Ir3Si2Al (P4/mmm) by DFT-PBEsol -> ΔEf -0.6 eV per atom
Sc2ZrTiIn2 (P-3m1) by PET-OMat-S (machine-learned potential) -> atomic volume 22 Å3/atom
tetragonal CuAuPd (I4mm, no. 107) by DFT-PBEsol -> lowest optical phonon frequency at Γ (imaginary shown as negative) 112.4 cm^-1, phonon contribution to the basal-plane electrical resistivity at 300 K 2.358 μΩ-cm, c-axis electron-phonon resistivity at 300 K 2.446 μΩ-cm, electron-phonon coupling strength λ 0.116, electronic mean free path ℓ at 300 K 44.73 nm
Rb2LuBiS4 (P2/m), at 4 GPa by DFT-HSE06 -> lowest optical phonon frequency at Γ (imaginary shown as negative) 56.49 cm^-1
orthorhombic Ga5InAs6 (Pmm2, no. 25) by DFT-r2SCAN (remark: without LO-TO splitting) -> maximum zone-center phonon frequency (no LO-TO splitting) 270 cm^-1
triclinic Cd5PbTe3S3 (P1, no. 1) by DFT (LDA) -> directionally averaged hole effective mass (harmonic mean) 0.790 m_e
rhombohedral Al2In3P2Sb3 (R3m, no. 160) by DFT-r2SCAN -> atomic volume 29 Å3/atom
Cu2CdGeSe3Te (Cm), +1% uniaxial strain along [010] by MACE-MPA-0 (machine-learned potential) (remark: without LO-TO splitting) -> maximum zone-center phonon frequency (no LO-TO splitting) 224 cm^-1
tetragonal Sr3CaS4 (P4/mmm, no. 123) by RS-DDH -> calculated band-gap energy 3.9 eV
rhombohedral YCsSe2 (R-3m, no. 166) by LAK -> conduction-band effective mass 0.48 m_e
tetragonal W3Ti (P4/mmm, no. 123) by HISS -> DOS within ~0.2 eV of EF 0.676 states/eV per atom, Fermi-surface average of vF 6.000 10⁵ m/s
trigonal TiW2SiC4 (P3m1, no. 156), (0001)-plane biaxial strain: +2%, cell clamped out of plane by DFT-r2SCAN -> average nearest-neighbor distance 1.978 angstrom, distance from tungsten to the closest atom in its first coordination shell 1.979 angstrom, first-shell W bond distance (max.) 2.078 angstrom